TiB (space group #62)
functional: SCAN+rVV10
remark: doubtful: it includes the strain energy of another functional's geometry
formation energy from the elements: -0.9 eV per atom
experiment: formation enthalpy = -160.25 kJ/mol (298 K)

Mn4BC (space group #57), 2 + 2 superlattice
functional: PET-OMat-S (machine-learned potential)
volume per atom: 9 Å³ per atom

Hf2IrPdSi2 (space group #26), 1 + 1 superlattice
functional: HISS
computed Eg: 0.0 eV

MnPtSe2S2 (space group Cm), 1 + 1 superlattice
functional: DFT (LDA)
remark: doubtful: it relaxed to a cell whose proportions differ from the given one's by over 8%
magnetic moment: 0.4 μ_B/atom